Calculated properties

* a-InZnO (In:Zn = 1:5), Zn atom (bonded to 4 O; 3.94 Å from the defect) at an O vacancy (charge +2; the missing O was bonded to 4 Zn; nearest metals Zn at 1.9 Å, Zn at 1.9 Å, Zn at 2.1 Å, Zn at 2.3 Å and Zn at 3.4 Å): LAK on r2SCAN geometries (remark: such values missed their lab check; a learned potential made the glass; includes a lasting rearrangement of the glass) QCC C_Q for Zn-67 25.4 MHz
* amorphous In-Ga-Zn-O (In:Ga:Zn = 1:3:6), Zn atom (bonded to 4 O; 2.74 Å from the defect) at an O vacancy holding two H (charge +2; as one H on metal and a hydroxyl; the missing O was bonded to 2 Ga and 1 Zn; nearest metals Ga at 1.8 Å, Ga at 1.9 Å, Zn at 2.6 Å, Zn at 3.2 Å and Ga at 3.4 Å): HSE06 on r2SCAN geometries (remark: such values missed their lab check; a learned potential made the glass) QCC C_Q for Zn-67 18.9 MHz
* amorphous In-Ga-Zn-O (In:Ga:Zn = 1:1:4), Zn atom (bonded to 5 O at 1.96 to 2.27 Å), sample 5, generated by quenching, no defect introduced: LAK on r2SCAN geometries (remark: such values missed their lab check; a learned potential made the glass) QCC C_Q for Zn-67 -17.2 MHz
* amorphous Ga-Zn oxide (Ga:Zn = 1:5), Zn atom (with a share of the trapped electrons; neighbours O at 1.92 and 2.15 Å; nearest metal Zn at 2.45 Å; 2.73 Å from the defect) at interstitial H (charge -1; as a hydroxyl; nearest metals Ga at 2.4 Å, Zn at 2.6 Å, Zn at 2.7 Å, Zn at 2.8 Å and Zn at 2.8 Å): HSE06 on r2SCAN geometries (remark: such values missed their lab check; a learned potential made the glass; metals trap two of the electrons, and in HSE06 such forms are almost never as stable as charge +1; includes a lasting rearrangement of the glass; the sign means little, as η is near 1) QCC C_Q for Zn-67 -40.1 MHz, EFG asymmetry parameter η 0.92
* a-GaZnO (Ga:Zn = 1:2), Zn atom (bonded to 4 O and 1 H; to 4 O without the defect; 1.78 Å from the defect) at an O vacancy holding one H (charge +1; as H on metal; the missing O was bonded to 4 Zn; nearest metals Zn at 1.7 Å, Zn at 2.0 Å, Zn at 2.2 Å, Zn at 2.7 Å and Zn at 3.2 Å): LAK on r2SCAN geometries (remark: such values missed their lab check; a learned potential made the glass) QCC C_Q for Zn-67 18.8 MHz
* amorphous In-Zn oxide (In:Zn = 1:2), Zn atom (bonded to 4 O at 1.93 to 2.01 Å), defect-free, quenched sample 3: LAK on r2SCAN geometries (remark: such values missed their lab check; a learned potential made the glass) QCC C_Q for Zn-67 -15.1 MHz
* a-GaZnO (Ga:Zn = 2:1), Zn atom (bonded to 4 O; 3.87 Å from the defect) at interstitial H (charge -1; as a hydroxyl; nearest metals Ga at 2.4 Å, Zn at 2.7 Å, Ga at 2.8 Å, Ga at 3.0 Å and Ga at 3.0 Å): DFT (r2SCAN) (remark: such values missed their lab check; a learned potential made the glass; metals trap two of the electrons) QCC C_Q for Zn-67 21.5 MHz, EFG asymmetry parameter η 0.24
* amorphous In-Ga-Zn-O (In:Ga:Zn = 2:1:3), Zn atom (bonded to 4 O; to 5 O without the defect; 2.51 Å from the defect) at an O vacancy holding two H (charge +2; as one H on metal and a hydroxyl; the missing O was bonded to 2 In and 2 Zn; nearest metals In at 2.1 Å, In at 2.2 Å, Zn at 2.6 Å, Zn at 3.1 Å and Zn at 3.2 Å): HSE06 on r2SCAN geometries (remark: such values missed their lab check; a learned potential made the glass) QCC C_Q for Zn-67 -16.4 MHz
* amorphous In-Ga-Zn-O (In:Ga:Zn = 2:1:2), Zn atom (bonded to 5 O; 3.84 Å from the defect) at an O vacancy holding one H (charge +1; as H on metal; the missing O was bonded to 1 In, 1 Ga and 1 Zn; nearest metals Ga at 1.9 Å, Zn at 2.2 Å, Zn at 2.7 Å, In at 3.0 Å and Ga at 3.7 Å): LAK on r2SCAN geometries (remark: such values missed their lab check; a learned potential made the glass; the sign means little, as η is near 1) QCC C_Q for Zn-67 -13.1 MHz
* amorphous In-Zn oxide (In:Zn = 1:3), Zn atom (bonded to 3 O; to 4 O without the defect; 1.77 Å from the defect) at an O vacancy with one H 4.1 Å away (charge -1; as H on metal; the missing O was bonded to 1 In and 3 Zn; the metals nearest to the vacant site are In at 1.4 Å, Zn at 1.8 Å, Zn at 2.1 Å, Zn at 2.7 Å and Zn at 3.3 Å): LAK on r2SCAN geometries (remark: such values missed their lab check; a learned potential made the glass; it may ionize in a larger cell; metals trap two of the electrons, and in HSE06 such forms are almost never as stable as charge +1; the sign means little, as η is near 1) QCC C_Q for Zn-67 -15.0 MHz
* amorphous In-Ga-Zn-O (In:Ga:Zn = 5:1:3), Zn atom (bonded to 4 O and 1 H; to 4 O without the defect; 1.77 Å from the defect) at an O vacancy holding one H (charge -1; as H on metal; the missing O was bonded to 2 In and 2 Zn; nearest metals Zn at 1.7 Å, Zn at 2.0 Å, In at 2.3 Å, In at 2.4 Å and Ga at 3.5 Å): LAK on r2SCAN geometries (remark: such values missed their lab check; a learned potential made the glass; it may ionize in a larger cell; metals trap two of the electrons, and in HSE06 such forms are almost never as stable as charge +1) QCC C_Q for Zn-67 21.8 MHz
* amorphous In-Ga-Zn-O (In:Ga:Zn = 1:4:1), Zn atom (bonded to 4 O; 3.31 Å from the defect) at interstitial H (charge -1; as H on metal; nearest metals Ga at 1.6 Å, Zn at 2.7 Å, Ga at 3.1 Å, Ga at 3.2 Å and Zn at 3.3 Å): LAK on r2SCAN geometries (remark: such values missed their lab check; a learned potential made the glass; usually not the lowest form at this charge) QCC C_Q for Zn-67 13.1 MHz
* amorphous In-Zn oxide (In:Zn = 1:1), Zn atom (bonded to 4 O; 3.95 Å from the defect) at an O vacancy with one H 4.2 Å away (charge +1; as H on metal; the missing O was bonded to 3 In and 1 Zn; the metals nearest to the vacant site are In at 2.0 Å, In at 2.3 Å, In at 2.5 Å, Zn at 2.6 Å and Zn at 2.6 Å): LAK on r2SCAN geometries (remark: such values missed their lab check; a learned potential made the glass) QCC C_Q for Zn-67 33.5 MHz
* a-GaZnO (Ga:Zn = 1:1), Zn atom (bonded to 4 O; 3.46 Å from the defect) at an O vacancy (charge 0; the missing O was bonded to 2 Ga and 1 Zn; nearest metals Ga at 1.2 Å, Ga at 1.6 Å, Zn at 2.1 Å, Zn at 2.8 Å and Ga at 3.2 Å): HSE06 on r2SCAN geometries (remark: such values missed their lab check; a learned potential made the glass) QCC C_Q for Zn-67 -29.1 MHz
* amorphous InGaZnO4 of low density (4.75 g/cm³), Zn atom (bonded to 4 O; 2.56 Å from the defect) at an O vacancy with one H 4.1 Å away (charge +1; as H on metal; the missing O was bonded to 2 Ga and 1 Zn; the metals nearest to the vacant site are Zn at 2.0 Å, Ga at 2.5 Å, Ga at 3.3 Å, In at 3.6 Å and In at 3.7 Å): HSE06 on r2SCAN geometries (remark: such values missed their lab check; a learned potential made the glass; includes a lasting rearrangement of the glass) QCC C_Q for Zn-67 30.0 MHz
* amorphous In-Ga-Zn-O (In:Ga:Zn = 5:1:6), Zn atom (bonded to 4 O; 2.70 Å from the defect) at two interstitial H from a split H2 (charge 0; as one H on metal and a hydroxyl; the metals nearest to either H are Zn at 1.7 Å, Zn at 1.8 Å, In at 2.7 Å, Zn at 2.7 Å and Zn at 2.7 Å): DFT (r2SCAN) (remark: such values missed their lab check; a learned potential made the glass) QCC C_Q for Zn-67 19.6 MHz, EFG asymmetry parameter η 0.28